When CrMnO8Sb2 (Cmmm) (evaluated at temperature T = 600 K) is calculated with r²SCAN+U, the a-axis lattice thermal conductivity of a single 100 nm grain is 8.2 W m-1 K-1, the intragrain lattice thermal conductivity along b for a grain size of 100 nm is 5.3 W m-1 K-1 and the lattice thermal conductivity κL of an individual 100 nm crystallite along the c axis is 13 W m-1 K-1.
We ran r2SCAN on Na5P3Sn (P21/c) (evaluated at temperature T = 300 K) and found that its a-axis lattice thermal conductivity of a single 100 nm grain is 0.85 W m-1 K-1, its intragrain lattice thermal conductivity along b for a grain size of 100 nm is 0.69 W m-1 K-1 and its lattice thermal conductivity κL of an individual 100 nm crystallite along the c axis is 0.67 W m-1 K-1.
When BaTe4Y2 (Cmcm) (evaluated at temperature T = 600 K) is calculated with r²SCAN+rVV10, the a-axis lattice thermal conductivity of a single 100 nm grain is 0.81 W m-1 K-1, the intragrain lattice thermal conductivity along b for a grain size of 100 nm is 0.51 W m-1 K-1 and the lattice thermal conductivity κL of an individual 100 nm crystallite along the c axis is 0.46 W m-1 K-1.
When BaAl2S4 (I422) (at 300 K) is calculated with r²SCAN+rVV10, the a-axis lattice thermal conductivity of a single 100 nm grain is 1.8 W m-1 K-1, the intragrain lattice thermal conductivity along b for a grain size of 100 nm is 1.8 W m-1 K-1 and the lattice thermal conductivity κL of an individual 100 nm crystallite along the c axis is 7.8 W m-1 K-1.
When BaLa2Sc2O7 (P42/mnm) (at 600 K) is calculated with r2SCAN, the a-axis lattice thermal conductivity of a single 100 nm grain is 1.9 W m-1 K-1, the intragrain lattice thermal conductivity along b for a grain size of 100 nm is 1.9 W m-1 K-1 and the lattice thermal conductivity κL of an individual 100 nm crystallite along the c axis is 1.8 W m-1 K-1.
We ran r2SCAN on AgO8P2Pd2 (Fddd) (evaluated at temperature T = 300 K) and found that its a-axis lattice thermal conductivity of a single 100 nm grain is 4.9 W m-1 K-1, its intragrain lattice thermal conductivity along b for a grain size of 100 nm is 2.4 W m-1 K-1 and its lattice thermal conductivity κL of an individual 100 nm crystallite along the c axis is 3.0 W m-1 K-1.
We ran r2SCAN on molybdenum dinitride (P-6m2) (evaluated at temperature T = 300 K) and found that its a-axis lattice thermal conductivity of a single 100 nm grain is 49 W m-1 K-1, its intragrain lattice thermal conductivity along b for a grain size of 100 nm is 49 W m-1 K-1 and its lattice thermal conductivity κL of an individual 100 nm crystallite along the c axis is 43 W m-1 K-1.
When Bi2Ir2NbSc (Pmn21) (evaluated at temperature T = 600 K) is calculated with r2SCAN, the a-axis lattice thermal conductivity of a single 100 nm grain is 2.9 W m-1 K-1, the intragrain lattice thermal conductivity along b for a grain size of 100 nm is 2.5 W m-1 K-1 and the lattice thermal conductivity κL of an individual 100 nm crystallite along the c axis is 2.9 W m-1 K-1.
We ran r²SCAN+rVV10 on ordered CaTe0.5Se0.25S0.25 (P2/m) (evaluated at temperature T = 600 K) and found that its a-axis lattice thermal conductivity of a single 100 nm grain is 1.8 W m-1 K-1, its intragrain lattice thermal conductivity along b for a grain size of 100 nm is 1.9 W m-1 K-1 and its lattice thermal conductivity κL of an individual 100 nm crystallite along the c axis is 1.8 W m-1 K-1.
We ran r²SCAN+rVV10 on BiSeCl (Pnma) (at 300 K) and found that its a-axis lattice thermal conductivity of a single 100 nm grain is 0.68 W m-1 K-1, its intragrain lattice thermal conductivity along b for a grain size of 100 nm is 2.0 W m-1 K-1 and its lattice thermal conductivity κL of an individual 100 nm crystallite along the c axis is 0.49 W m-1 K-1.
We ran r2SCAN on IrSSi (P21/c) (evaluated at temperature T = 300 K) and found that its a-axis lattice thermal conductivity of a single 100 nm grain is 9.1 W m-1 K-1, its intragrain lattice thermal conductivity along b for a grain size of 100 nm is 13 W m-1 K-1 and its lattice thermal conductivity κL of an individual 100 nm crystallite along the c axis is 11 W m-1 K-1.
When germanium monoxide (Pmn21) (evaluated at temperature T = 300 K) is calculated with r²SCAN+rVV10, the a-axis lattice thermal conductivity of a single 100 nm grain is 16 W m-1 K-1, the intragrain lattice thermal conductivity along b for a grain size of 100 nm is 1.8 W m-1 K-1 and the lattice thermal conductivity κL of an individual 100 nm crystallite along the c axis is 6.1 W m-1 K-1.
We ran r2SCAN on MgMnS8Sc4 (R3m) (evaluated at temperature T = 600 K) and found that its a-axis lattice thermal conductivity of a single 100 nm grain is 1.8 W m-1 K-1, its intragrain lattice thermal conductivity along b for a grain size of 100 nm is 1.8 W m-1 K-1 and its lattice thermal conductivity κL of an individual 100 nm crystallite along the c axis is 1.6 W m-1 K-1.
When Cs2UO2Se2 (C2/m) (at 600 K) is calculated with r²SCAN+rVV10, the a-axis lattice thermal conductivity of a single 100 nm grain is 0.58 W m-1 K-1, the intragrain lattice thermal conductivity along b for a grain size of 100 nm is 0.93 W m-1 K-1 and the lattice thermal conductivity κL of an individual 100 nm crystallite along the c axis is 0.43 W m-1 K-1.
When CuSO4 (P21/m) (at 300 K) is calculated with r²SCAN+rVV10, the a-axis lattice thermal conductivity of a single 100 nm grain is 1.8 W m-1 K-1, the intragrain lattice thermal conductivity along b for a grain size of 100 nm is 1.7 W m-1 K-1 and the lattice thermal conductivity κL of an individual 100 nm crystallite along the c axis is 0.72 W m-1 K-1.
We ran r2SCAN on Au2CaF8 (P4/mcc) (evaluated at temperature T = 300 K) and found that its a-axis lattice thermal conductivity of a single 100 nm grain is 1.1 W m-1 K-1, its intragrain lattice thermal conductivity along b for a grain size of 100 nm is 1.1 W m-1 K-1 and its lattice thermal conductivity κL of an individual 100 nm crystallite along the c axis is 1.6 W m-1 K-1.